{"formula": "SiC", "sg": "#216", "case": "interstitial oxygen at the 90° Shockley partial with an carbon core, Burgers vector 1/6⟨112⟩, line along ⟨110⟩, glide plane (111), core structure: glide set, with the double-period reconstruction, one defect per 12.3 Å of line", "xc": "r²SCAN", "nearest-neighbor distance of O at the dislocation core, charge state +2 [Å]": 1.74, "Löwdin Q(O), core site, charge state +2 [e]": -0.72, "distance of the lowest-energy site from the dislocation core centre, charge state +2 [Å]": 2.8, "excess Voronoi volume, in the undecorated dislocation core, of the lowest-energy site for defect charge +2 [%]": 0.6}